compound; symmetry; case; method; remark; result
Ga4SeS3; Pm; neutral gallium vacancy (V_{Ga}) (site 4 of 4), supercell size: 32 atoms; DFT (PBEsol); doubtful; "net spin magnetic moment per cell 0.215 μ_B; maximum site-projected spin moment 0.040 μ_B"
K5Cl4Br; R-3m; -; DFT (PBE); -; "a 4.557 Å; lattice constant c 55.87 Å; calculated density 2.069 g/cm³; mean distance to the closest neighbouring atom 3.213 Å; minimum interatomic distance 3.202 Å"
Al3In2ScN6; P31m; -; DFT (PBEsol); -; "a 5.685 Å; lattice constant c 5.435 Å"
Pb5S3SeTe; R3m; (11-20) surface, 6.4 Å film; HSEsol; -; calculated smallest valence-to-conduction band gap at the same k-point 1.167 eV